First-principles data

Al(CH3)2–H bond-breaking step AlH(CH3)2* → Al(CH3)2* + H* on Al-terminated Al3Ta(110) with 8.6 CH3O nm⁻² preadsorbed, 1.4 nm² of surface per periodic cell / harmonic transition-state theory on r²SCAN+rVV10//rev-vdW-DF2 (remark: the same calculation in rev-vdW-DF2 missed its lab check on clean surfaces' barriers; the surface itself rearranges; the layer rearranges into a higher form than its reference, and a lower one may exist; an adsorbed state may be short-lived; the layer has a lower arrangement that the search missed; the barrier may be too low, as DFT didn't follow the whole path) / log10 of the forward rate constant in s⁻¹ (200 °C): 7.0 / log10 of the forward rate constant in s⁻¹ (300 °C): 7.9 / log10 of the forward rate constant in s⁻¹ (400 °C): 8.6
Cl loss from MoOCl4* to give MoOCl3* and Cl* on the Si-terminated (112) facet of tetragonal-phase MoSi2 already covered by 6.5 Cl adatoms per nm², 1.24 nm² of surface per periodic cell / harmonic transition-state theory on optB88-vdW//rev-vdW-DF2 (remark: the same calculation in rev-vdW-DF2 missed its lab check on clean surfaces' barriers; the surface itself rearranges; the layer rearranges into a higher form than its reference, and a lower one may exist; an adsorbed state may be short-lived; the saddle has no imaginary mode on a rigid slab; may include a further rebuilding of the surface; may be too fast, as any rise to the separated fragments isn't counted) / log10 of the forward rate constant in s⁻¹ (200 °C): 1.3 / log10 of the forward rate constant in s⁻¹ (300 °C): 2.8 / log10 of the forward rate constant in s⁻¹ (400 °C): 3.9
reaction C6H6* → cyclo[CCHCHCHCHCH]* + H* on Si-terminated Mo5Si3(110) / harmonic transition-state theory on r²SCAN+rVV10//rev-vdW-DF2 (remark: the same calculation in rev-vdW-DF2 missed its lab check on barriers) / log10 of the forward rate constant in s⁻¹ (200 °C): 6.9 / log10 of the forward rate constant in s⁻¹ (300 °C): 8.2 / log10 of the forward rate constant in s⁻¹ (400 °C): 9.2 / log10 of the backward rate constant in s⁻¹ (300 °C, per site at unit coverages): 3.8 / log10 of the reaction probability per collision from the gas (300 °C): -3.8
reaction Mo((CH3)3CN)2Cl2* → Mo((CH3)3CN)2Cl* + Cl* on Mo(110) precovered with 6.8 Cl per nm², 1.75 nm² of surface per periodic cell / harmonic transition-state theory on r²SCAN+rVV10//rev-vdW-DF2 (remark: the same calculation in rev-vdW-DF2 missed its lab check on clean surfaces' barriers; a ligand has nearly left the adsorbed molecule; an earlier saddle may be higher; may be too fast, as any rise to the separated fragments isn't counted) / log10 of the forward rate constant in s⁻¹ (200 °C): 8.7 / log10 of the forward rate constant in s⁻¹ (300 °C): 9.4 / log10 of the forward rate constant in s⁻¹ (400 °C): 9.9
reaction Rh(CH2CHCH2)3* + O* → Rh(CH2CHCH2)2* + CH2CHCH2O* on Rh(111) precovered with 5.7 CO per nm², 1.57 nm² of surface per periodic cell / harmonic transition-state theory on r²SCAN+rVV10//rev-vdW-DF2 (remark: the same calculation in rev-vdW-DF2 missed its lab check on clean surfaces' barriers; an adsorbed state may be short-lived; the barrier may be too low, as DFT didn't follow the whole path; DFT didn't follow the whole path; the slab's lower magnetic state isn't used) / log10 of the forward rate constant in s⁻¹ (200 °C, per site at unit coverages): -4.4 / log10 of the forward rate constant in s⁻¹ (300 °C, per site at unit coverages): -1.3 / log10 of the forward rate constant in s⁻¹ (400 °C, per site at unit coverages): 0.9
Co(CH2CHCH2)(CO)3* → Co(CO)3* + CH2CHCH2* step on a mixed Co/Si-terminated CoSi(100) slab carrying 6.4 co-adsorbed Cl per nm², 1.56 nm² of surface per periodic cell / harmonic transition-state theory on optB88-vdW//rev-vdW-DF2 (remark: the same calculation in rev-vdW-DF2 missed its lab check on clean surfaces' barriers; the surface itself rearranges; the layer rearranges into a higher form than its reference, and a lower one may exist; only an estimate, as no saddle converged; may be too fast, as any rise to the separated fragments isn't counted) / log10 of the forward rate constant in s⁻¹ (200 °C): -3.2 / log10 of the forward rate constant in s⁻¹ (300 °C): -0.2 / log10 of the forward rate constant in s⁻¹ (400 °C): 2.0 / log10 of the reaction probability per collision from the gas (300 °C, if the layer doesn't block it): -16.0
dissociation of Si2Cl6* into SiCl2SiCl3* and Cl* on the Si-terminated TaSi2(10-12) surface precovered with 11.8 Si atoms/nm², 1.53 nm² of surface per periodic cell / harmonic transition-state theory on RPBE//rev-vdW-DF2 (remark: may be too fast, as any rise to the separated fragments isn't counted; the reactant is unbound in this method, so this means little) / log10 of the forward rate constant in s⁻¹ (200 °C): 1.0 / log10 of the forward rate constant in s⁻¹ (300 °C): 3.0 / log10 of the forward rate constant in s⁻¹ (400 °C): 4.3
the reaction Sc(N(CH3)2)3* → Sc(CH3NCH2)(N(CH3)2)2* + H* on Al/Sc-terminated Al3Sc(111) precovered with 6.9 CH3 per nm², 2.03 nm² cell / harmonic transition-state theory on RPBE//rev-vdW-DF2 (remark: may be too fast, as any rise to the separated fragments isn't counted; the reactant is unbound in this method, so this means little) / log10 of the forward rate constant in s⁻¹ (200 °C): -2.1 / log10 of the forward rate constant in s⁻¹ (300 °C): 0.5 / log10 of the forward rate constant in s⁻¹ (400 °C): 2.4
AlH3F* → AlH2F* + H* on Al/Ru-terminated RuAl(110) / harmonic transition-state theory on rev-vdW-DF2 (remark: this method missed its lab check on barriers; the barrier may be too low, as DFT didn't follow the whole path) / log10 of the forward rate constant in s⁻¹ (200 °C): 12.8 / log10 of the forward rate constant in s⁻¹ (300 °C): 12.9 / log10 of the forward rate constant in s⁻¹ (400 °C): 12.9 / log10 of the backward rate constant in s⁻¹ (300 °C, per site at unit coverages): 3.7
the reaction CH3CHCH2* → CH3CCH2* + H* on Al/Cu-terminated θ-CuAl2(101) / harmonic transition-state theory on rev-vdW-DF2 (remark: this method missed its lab check on barriers) / log10 of the forward rate constant in s⁻¹ (200 °C): 2.5 / log10 of the forward rate constant in s⁻¹ (300 °C): 4.3 / log10 of the forward rate constant in s⁻¹ (400 °C): 5.6 / log10 of the backward rate constant in s⁻¹ (300 °C, per site at unit coverages): 2.3 / log10 of the reaction probability per collision from the gas (300 °C): -9.6
reaction Ni(acac)2* → Ni(acac)* + acac* on Ni/Si-terminated NiSi(111) precovered with 2.6 H per nm², 1.54 nm² cell, acac: acetylacetonate / harmonic transition-state theory on rev-vdW-DF2 (remark: this method missed its lab check on clean surfaces' barriers; the layer rearranges into a higher form than its reference, and a lower one may exist; the path may rise further; only an estimate, as no saddle converged; may be too fast, as any rise to the separated fragments isn't counted; DFT didn't follow the whole path) / log10 of the forward rate constant in s⁻¹ (200 °C): 4.0 / log10 of the forward rate constant in s⁻¹ (300 °C): 5.3 / log10 of the forward rate constant in s⁻¹ (400 °C): 6.2 / log10 of the reaction probability per collision from the gas (300 °C, if the layer doesn't block it): 0.0
scission of surface-bound SiCl2N(CH3)2 into surface-bound N(CH3)2 and SiCl2 on the Co/Si termination of CoSi2(110) / harmonic transition-state theory on rev-vdW-DF2 (remark: this method missed its lab check on barriers) / log10 of the forward rate constant in s⁻¹ (200 °C): 6.4 / log10 of the forward rate constant in s⁻¹ (300 °C): 7.6 / log10 of the forward rate constant in s⁻¹ (400 °C): 8.4 / log10 of the backward rate constant in s⁻¹ (300 °C, per site at unit coverages): 6.4
the reaction Hf(N(CH3)2)* → Hf(CH3NCH2)* + H* on Si-terminated HfSi(210) (axes b < c < a) / harmonic transition-state theory on optB88-vdW//rev-vdW-DF2 (remark: the same calculation in rev-vdW-DF2 missed its lab check on barriers; the barrier may be too low, as DFT didn't follow the whole path) / log10 of the forward rate constant in s⁻¹ (200 °C): 6.2 / log10 of the forward rate constant in s⁻¹ (300 °C): 7.6 / log10 of the forward rate constant in s⁻¹ (400 °C): 8.5 / log10 of the backward rate constant in s⁻¹ (300 °C, per site at unit coverages): 7.9
reaction Hf(CH3)(NH3)Cp2* → Hf(CH3)Cp2* + NH3* on Hf/N-terminated HfN(100) / harmonic transition-state theory on RPBE//rev-vdW-DF2 / log10 of the forward rate constant in s⁻¹ (200 °C): 7.8 / log10 of the forward rate constant in s⁻¹ (300 °C): 8.8 / log10 of the forward rate constant in s⁻¹ (400 °C): 9.5 / log10 of the backward rate constant in s⁻¹ (300 °C, per site at unit coverages): 4.6
the reaction C2H2* + O* → CHC* + OH* on Ir(100) / harmonic transition-state theory on RPBE//rev-vdW-DF2 / log10 of the forward rate constant in s⁻¹ (200 °C, per site at unit coverages): -0.7 / log10 of the forward rate constant in s⁻¹ (300 °C, per site at unit coverages): 1.7 / log10 of the forward rate constant in s⁻¹ (400 °C, per site at unit coverages): 3.4 / log10 of the backward rate constant in s⁻¹ (300 °C, per site at unit coverages): 3.1
elementary step (CH3)3CNH2* → CH3C(CH2)(CH3)NH2* + H* on the Ru(0001) surface precovered by 1.9 chd nm⁻², 1.59 nm² cell, chd: 1,3-cyclohexadiene / harmonic transition-state theory on optB88-vdW//rev-vdW-DF2 (remark: the same calculation in rev-vdW-DF2 missed its lab check on clean surfaces' barriers; may be too fast, as any rise to the separated fragments isn't counted) / log10 of the forward rate constant in s⁻¹ (200 °C): 5.4 / log10 of the forward rate constant in s⁻¹ (300 °C): 6.6 / log10 of the forward rate constant in s⁻¹ (400 °C): 7.4
elementary step Rh(CH2CHCH2)(CO)2* → Rh(CH2CHCH)(CO)2* + H* on RhAl(110) (Al/Rh termination) precovered with 7.9 H nm⁻², 1.01 nm² of surface per periodic cell / harmonic transition-state theory on rev-vdW-DF2 (remark: this method missed its lab check on clean surfaces' barriers; may be too fast, as any rise to the separated fragments isn't counted) / log10 of the forward rate constant in s⁻¹ (200 °C): -3.9 / log10 of the forward rate constant in s⁻¹ (300 °C): -0.8 / log10 of the forward rate constant in s⁻¹ (400 °C): 1.3 / log10 of the reaction probability per collision from the gas (300 °C, if the layer doesn't block it): -0.7
reaction Al(N(CH3)2)3* → Al(N(CH3)2)2* + N(CH3)2* on Al/Ni-terminated NiAl(110) precovered with 2.4 acac per nm², 1.64 nm² cell, acac: acetylacetonate / harmonic transition-state theory on rev-vdW-DF2 (remark: this method missed its lab check on clean surfaces' barriers; may be too fast, as any rise to the separated fragments isn't counted) / log10 of the forward rate constant in s⁻¹ (200 °C): 3.9 / log10 of the forward rate constant in s⁻¹ (300 °C): 5.5 / log10 of the forward rate constant in s⁻¹ (400 °C): 6.6 / log10 of the reaction probability per collision from the gas (300 °C, if the layer doesn't block it): -11.3
reaction Zr(N(CH3)2)2* → Zr(CH3NCH2)(N(CH3)2)* + H* on Al-terminated D023-ZrAl3(110) / harmonic transition-state theory on optB88-vdW//rev-vdW-DF2 (remark: the same calculation in rev-vdW-DF2 missed its lab check on barriers; the barrier may be too low, as DFT didn't follow the whole path) / log10 of the forward rate constant in s⁻¹ (200 °C): 7.8 / log10 of the forward rate constant in s⁻¹ (300 °C): 8.7 / log10 of the forward rate constant in s⁻¹ (400 °C): 9.3 / log10 of the backward rate constant in s⁻¹ (300 °C, per site at unit coverages): 8.8
reaction Si3H8* → SiH3SiH2* + SiH3* on Si-terminated PtSi(011) (axes b < a < c) precovered with 3.8 CH2CHCH2 per nm², 1.58 nm² of surface per periodic cell / harmonic transition-state theory on optB88-vdW//rev-vdW-DF2 (remark: the same calculation in rev-vdW-DF2 missed its lab check on clean surfaces' barriers; the layer rearranges into a higher form than its reference, and a lower one may exist; a lower path, on which other bonds change too, may exist) / log10 of the forward rate constant in s⁻¹ (200 °C): -11.2 / log10 of the forward rate constant in s⁻¹ (300 °C): -7.2 / log10 of the forward rate constant in s⁻¹ (400 °C): -4.4 / log10 of the backward rate constant in s⁻¹ (300 °C, per site at unit coverages): -15.0 / log10 of the reaction probability per collision from the gas (300 °C, if the layer doesn't block it): -18.5
reaction Cu(CF3C(O)CC(CF3)O)(vtms)* → Cu(vtms)* + CF3C(O)CC(CF3)O* on Al/Cu-terminated η2-CuAl(001) (axes b < c < a), vtms: vinyltrimethylsilane, SiC5H12 / harmonic transition-state theory on RPBE//rev-vdW-DF2 / log10 of the forward rate constant in s⁻¹ (200 °C): 11.0 / log10 of the forward rate constant in s⁻¹ (300 °C): 11.3 / log10 of the forward rate constant in s⁻¹ (400 °C): 11.5 / log10 of the backward rate constant in s⁻¹ (300 °C, per site at unit coverages): 3.8
the reaction Ni(CH2CHCH2)(Cp)* → Ni(CH2CHCH)(Cp)* + H* on Si-terminated NiSi2(111) precovered with 2.6 N(CH3)2 per nm², 1.15 nm² cell / harmonic transition-state theory on RPBE//rev-vdW-DF2 (remark: may be too fast, as any rise to the separated fragments isn't counted; the reactant is unbound in this method, so this means little) / log10 of the forward rate constant in s⁻¹ (200 °C): 0.8 / log10 of the forward rate constant in s⁻¹ (300 °C): 3.0 / log10 of the forward rate constant in s⁻¹ (400 °C): 4.6
reaction Cu(CF3C(O)CC(CF3)O)(cod)* → Cu(cod)* + CF3C(O)CC(CF3)O* on Cu(111), cod: 1,5-cyclooctadiene / harmonic transition-state theory on optB88-vdW//rev-vdW-DF2 (remark: the same calculation in rev-vdW-DF2 missed its lab check on barriers; no saddle, as the path falls straight to the products) / log10 of the forward rate constant in s⁻¹ (200 °C): 12.2 / log10 of the forward rate constant in s⁻¹ (300 °C): 12.2 / log10 of the forward rate constant in s⁻¹ (400 °C): 12.1
MoBr3–Br bond-breaking step MoBr4* → MoBr3* + Br* on Si-terminated Mo3Si(110) with 3.7 N(CH3)2 nm⁻² preadsorbed, 1.35 nm² of surface per periodic cell / harmonic transition-state theory on rev-vdW-DF2 (remark: this method missed its lab check on clean surfaces' barriers; the layer rearranges into a higher form than its reference, and a lower one may exist; the search may have missed a lower arrangement of the layer; may be too fast, as any rise to the separated fragments isn't counted) / log10 of the forward rate constant in s⁻¹ (200 °C): 9.8 / log10 of the forward rate constant in s⁻¹ (300 °C): 10.2 / log10 of the forward rate constant in s⁻¹ (400 °C): 10.5
reaction RhCl(CO)2* + Si* → Rh(CO)2* + SiCl* on Si-terminated MnP-type RhSi(011) (axes b < a < c) precovered with 12.6 Si per nm², 1.58 nm² of surface per periodic cell / harmonic transition-state theory on r²SCAN+rVV10//rev-vdW-DF2 (remark: the same calculation in rev-vdW-DF2 missed its lab check on clean surfaces' barriers; the surface itself rearranges; an adsorbed state may be short-lived; it may split as it lands; the search may have missed a lower arrangement of the layer; may be too fast, as any rise to the separated fragments isn't counted) / log10 of the forward rate constant in s⁻¹ (200 °C, per site at unit coverages): 5.3 / log10 of the forward rate constant in s⁻¹ (300 °C, per site at unit coverages): 6.6 / log10 of the forward rate constant in s⁻¹ (400 °C, per site at unit coverages): 7.6
the reaction Sc(Me-amd)3* → Sc(CH3NC(CH3)NCH2)(Me-amd)2* + H* on Sc/Si-terminated ScSi(010) (axes c < a < b), Me-amd: N,N'-dimethylacetamidinate / harmonic transition-state theory on r²SCAN+rVV10//rev-vdW-DF2 (remark: the same calculation in rev-vdW-DF2 missed its lab check on barriers) / log10 of the forward rate constant in s⁻¹ (200 °C): 2.7 / log10 of the forward rate constant in s⁻¹ (300 °C): 4.6 / log10 of the forward rate constant in s⁻¹ (400 °C): 6.0 / log10 of the backward rate constant in s⁻¹ (300 °C, per site at unit coverages): 3.1 / log10 of the reaction probability per collision from the gas (300 °C): 0.0
scission of surface-bound CCHCHCHCC into surface-bound CCHCHCHC and a carbon adatom on Pt(111) / harmonic transition-state theory on rev-vdW-DF2 (remark: this method missed its lab check on barriers) / log10 of the forward rate constant in s⁻¹ (200 °C): 1.0 / log10 of the forward rate constant in s⁻¹ (300 °C): 3.1 / log10 of the forward rate constant in s⁻¹ (400 °C): 4.6 / log10 of the backward rate constant in s⁻¹ (300 °C, per site at unit coverages): -1.1
reaction Si3H8* + F* → SiH3SiH2SiH2* + HF* on Si-terminated IrSi(011) (axes b < a < c) precovered with 5.1 F per nm², 1.57 nm² of surface per periodic cell / harmonic transition-state theory on r²SCAN+rVV10//rev-vdW-DF2 (remark: the same calculation in rev-vdW-DF2 missed its lab check on clean surfaces' barriers; an adsorbed state may be short-lived; it may split as it lands; the surface itself rearranges; the layer rearranges into a higher form than its reference, and a lower one may exist; the barrier may be too high, as the path starts above the reactants' lowest state; only an estimate, as no saddle converged; further bonds break past the saddle) / log10 of the forward rate constant in s⁻¹ (200 °C, per site at unit coverages): 5.8 / log10 of the forward rate constant in s⁻¹ (300 °C, per site at unit coverages): 6.8 / log10 of the forward rate constant in s⁻¹ (400 °C, per site at unit coverages): 7.5
reaction Si3H8* → SiH3SiH2* + SiH3* on Ni-terminated δ-Ni2Si(100) (axes b < a < c) precovered with 5.7 CO per nm², 1.05 nm² of surface per periodic cell / harmonic transition-state theory on r²SCAN+rVV10//rev-vdW-DF2 (remark: the same calculation in rev-vdW-DF2 missed its lab check on clean surfaces' barriers; the layer rearranges into a higher form than its reference, and a lower one may exist; it may split as it lands; the barrier may be too high, as the path starts above the reactants' lowest state) / log10 of the forward rate constant in s⁻¹ (200 °C): 1.7 / log10 of the forward rate constant in s⁻¹ (300 °C): 3.4 / log10 of the forward rate constant in s⁻¹ (400 °C): 4.6
scission of surface-bound CHC(C)CHCHC into surface-bound CHCCHCHC and a carbon adatom on the Al termination of Ni2Al3(10-11) / harmonic transition-state theory on RPBE//rev-vdW-DF2 / log10 of the forward rate constant in s⁻¹ (200 °C): 0.4 / log10 of the forward rate constant in s⁻¹ (300 °C): 2.6 / log10 of the forward rate constant in s⁻¹ (400 °C): 4.1 / log10 of the backward rate constant in s⁻¹ (300 °C, per site at unit coverages): -3.4